Calculations on Fr4TlBr5 (I4, no. 79) with LAK (remark: doubtful) yield a hole effective mass (harmonic mean over directions) of 2.953 m₀.

Calculations on LiFeHfTiO6 (R3) with r²SCAN (remark: doubtful) yield a hole effective mass (harmonic mean over directions) of 3.780 m₀.

Calculations on Ag3VSe4 (P-43m, no. 215) with AM05+U yield a hole effective mass (harmonic mean over directions) of 0.595 m₀.

Calculations on CaOBr (C2/m, no. 12) with mBEEF (remark: doubtful) yield a hole effective mass (harmonic mean over directions) of 2.413 m₀.

Calculations on Ca2Zn2SO3 (Pmm2, no. 25) with GGA-PBEsol yield a hole effective mass (harmonic mean over directions) of 0.476 m₀.

Calculations on Hf2PdNiSi2 (R3m, no. 160) with HSE yield a hole effective mass (harmonic mean over directions) of 0.543 m₀, a shear modulus (VRH average) of 79.53 GPa, an E_Hill of 204.7 GPa, a C11 of 269.0 GPa, a C12 of 110.9 GPa and a C13 of 98.54 GPa.

With r²SCAN+rVV10, we obtain for a two-dimensional (2D) nanosheet of sodium tin bromide (Cmc2_1, no. 36) (number of layers: 1) a hole effective mass (harmonic mean over directions) of 0.987 m₀.

With mBJ, we obtain for InAl4GaSe5S (Cm, no. 8) a hole effective mass (harmonic mean over directions) of 0.575 m₀.

Calculations on K2MgSnTe4 (I-42m, no. 121) with HSE yield a hole effective mass (harmonic mean over directions) of 0.625 m₀.

Calculations on Li9Sb2As (Immm) with GGA-PBEsol yield a hole effective mass (harmonic mean over directions) of 0.297 m₀, a shear modulus (VRH average) of 29.54 GPa, an E_Hill of 69.12 GPa, a max. Γ phonon freq. (computed cell) of 431.5 1/cm, a formation energy referenced to the Fm-3m phases of Li3Sb and Li3As of 4.767 meV per atom and a Voigt-Reuss-Hill Poisson ratio ν_VRH of 0.170.

Calculations on Cd2Si2SbPAs2 (C2, no. 5) with r²SCAN yield a hole effective mass (harmonic mean over directions) of 0.158 m₀, a shear modulus (VRH average) of 33.46 GPa, an E_Hill of 85.99 GPa, a formation energy referenced to the I212121 phases of CdSiPAs and CdSiSbAs of 3.199 meV per atom, a Voigt-Reuss-Hill Poisson ratio ν_VRH of 0.285 and a longitudinal acoustic velocity (polycrystalline average) of 4.762 km s⁻¹.

Calculations on P2WO8 (P-3m1) with rVV10 (remark: doubtful) yield a hole effective mass (harmonic mean over directions) of 6.353 m₀.

With rev-vdW-DF2, we obtain for Mg2Ac2Ge2IBr (P2/m, no. 10) a hole effective mass (harmonic mean over directions) of 0.554 m₀ and a formation energy referenced to the R-3m phases of MgAcGeBr and MgAcGeI of 1.828 meV per atom.

With AM05, we obtain for Sr2Cu2OSeF2 (P4mm, no. 99) (remark: doubtful) a hole effective mass (harmonic mean over directions) of 0.739 m₀.

Calculations on Mg2ZrTiO6 (R3, no. 146) with GGA-PBEsol (remark: doubtful) yield a hole effective mass (harmonic mean over directions) of 2.840 m₀.

With rVV10, we obtain for a sheet of W2Mo3S2Se8 (Cm) (2 layers) a hole effective mass (harmonic mean over directions) of 1.204 m₀.

With BLYP, we obtain for OsRuP4 (P2/m, no. 10) a hole effective mass (harmonic mean over directions) of 0.380 m₀.

With GGA-PBEsol, we obtain for BaAgF5 (P-1, no. 2) (remark: doubtful) a hole effective mass (harmonic mean over directions) of 5.269 m₀.

With r²SCAN, we obtain for Be4Zn3CdS2Te6 (Fmm2, no. 42) a hole effective mass (harmonic mean over directions) of 0.325 m₀ and a formation energy referenced to the Pmm2 phases of Be2Cd2STe3 and Be2Zn2STe3 of 6.647 meV per atom.

Calculations on Be2CuGaS4 (I-42m, no. 121) with HSE12s yield a hole effective mass (harmonic mean over directions) of 0.529 m₀.

Calculations on GaAlSe3 (C2/m, no. 12) with PBEsol+D3(BJ) yield a hole effective mass (harmonic mean over directions) of 1.106 m₀.

With GGA-PBEsol, we obtain for Na4C4P3N (Fmm2, no. 42) (remark: doubtful) a hole effective mass (harmonic mean over directions) of 1.542 m₀.

With r²SCAN, we obtain for Cs2LaBiSe4 (P2/m) a hole effective mass (harmonic mean over directions) of 0.577 m₀, a shear modulus (VRH average) of 18.88 GPa, an E_Hill of 47.85 GPa, a Voigt-Reuss-Hill Poisson ratio ν_VRH of 0.268, a longitudinal acoustic velocity (polycrystalline average) of 3.304 km s⁻¹ and a S-wave velocity of the polycrystalline material of 1.861 km s⁻¹.

Calculations on MgZnPbMnO6 (R3) with HLE16 (remark: doubtful) yield a hole effective mass (harmonic mean over directions) of 4.130 m₀.